First-principles data

## Cu2Au3Al (Cmmm)
r2SCAN results
Fermi-level DOS including spin-orbit effects: 0.27 per eV per atom